First-principles data

## perovskite-type BaZrO₃, coherently strained (001) film, biaxial ε∥ = -2%, I4/mcm symmetry
r²SCAN+rVV10 results
remark: not checked against measurements
share of O in the valence band edge: 0.97
share of Zr in the conduction band edge: 0.88
share of Ba in the conduction band edge: 0.07
share of O in the conduction band edge: 0.05